Calculated properties

At the SCAN level, SrNiCuSi (No. 160) shows a volume per atom of 18.7 Å^3/atom.
According to r²SCAN+D3(BJ), CuAgGa2Br8 (C2) (at 6 GPa) has a computed energy band gap of 2.29 eV.
According to r2SCAN meta-GGA, Au₂Ge₂BiSb (No. 6) (+1% uniaxial deformation along [001]) has a volume per atom of 22.8 Å^3/atom.
According to DFT (PBEsol), Al₂B₅N₆P (No. 160) has an elastic stiffness c33 of 643.5 GPa, an elastic stiffness c44 of 131.6 GPa, a Poisson's ratio (Voigt–Reuss–Hill average) of 0.251, a theoretical Vickers hardness (Hv, empirical model) of 22.68 GPa, a longitudinal sound speed in the polycrystalline material of 11.65 km s⁻¹ and a shear sound speed (polycrystalline) of 6.719 km s⁻¹.